| Compound | Symmetry | Case | Method | Size of cubic forces relative to harmonic forces in per cent for classical thermal motion | Percentage contribution of four-phonon processes to the scattering of heat-carrying phonons | Coherence contribution to lattice thermal conductivity in percent |
|---|---|---|---|---|---|---|
| KScS2 | R-3m, rhombohedral | at 600 kelvin | DFT (r2SCAN) | 27 | 16 | 7 |
| CaCu2O4 | Pmna, orthorhombic | at 600 kelvin | DFT (r2SCAN) | 23 | 9 | 9 |
| β-RuP4 | P-1, triclinic | at 300 kelvin | DFT (r2SCAN) | 11 | 2 | 0.00 |
| Ba2Sn | Pnma, orthorhombic | at 300 kelvin | DFT (r2SCAN) | 21 | 10 | 15 |
| BaCa2Y6O12 | P-6, hexagonal | at 600 kelvin | DFT (r2SCAN) | 22 | 12 | 36 |
| BaTb2PdO5 | P4/mbm, tetragonal | at 300 kelvin | DFT (r2SCAN) | 15 | 8 | 13 |
| MgBeSe2 | Cm, monoclinic | at 600 kelvin | DFT (r2SCAN) | 27 | 16 | 2 |
| LiGaGeO4 | R-3 | at 600 K | DFT (r2SCAN) | 23 | 19 | 21 |
| Mn3SiO4F2 | Pnma, orthorhombic | at 600 kelvin | r2SCAN+U | 23 | 15 | 37 |
| Nb2Co2GaBi | I-42d | at 300 K | DFT (r2SCAN) | 12 | 3 | 2 |
| SrAlSiN3 | P2_1, monoclinic | at 300 kelvin | DFT (r2SCAN) | 12 | 5 | 2 |
| MgZr2O5 | Cmcm, orthorhombic | at 300 kelvin | DFT (r2SCAN) | 14 | 8 | 5 |
| Cr2VS4 | C2/m, monoclinic | at 600 kelvin | DFT (r2SCAN) | 23 | 9 | 3 |
| Rh3VS4 | P-43m, cubic | at 600 kelvin | DFT (r2SCAN) | 27 | 24 | 15 |
| Cu2MgO4 | I4_1/amd, tetragonal | at 300 kelvin | DFT (r2SCAN) | 16 | 8 | 3 |
| ordered Mg2Sn0.5Si0.5 | R-3m, rhombohedral | at 300 kelvin | DFT (r2SCAN) | 21 | 5 | 3 |
| Ca2MnGeO6 | P21/c | at 300 K | r2SCAN+U | 15 | 7 | 10 |
| BaMnO2Se | Cmcm, orthorhombic | at 300 kelvin | DFT (r2SCAN) | 17 | 9 | 3 |
| ScIn3S6 | R3, rhombohedral | at 300 kelvin | DFT (r2SCAN) | 19 | 7 | 9 |
| Y2GeO5 | C2/c, monoclinic | at 300 kelvin | DFT (r2SCAN) | 15 | 8 | 17 |
| Sb3O4F | P2_1/c, monoclinic | at 600 kelvin | DFT (r2SCAN) | 22 | 21 | 45 |
| L10 FePt | - | at 600 kelvin | DFT (r2SCAN) | 22 | 14 | 2 |
| Lu2Ge2O7 | P4_12_12, tetragonal | at 300 kelvin | DFT (r2SCAN) | 14 | 8 | 10 |
| Zn3CoAl8O16 | P-4m2, tetragonal | at 600 kelvin | r2SCAN+U | 18 | 6 | 9 |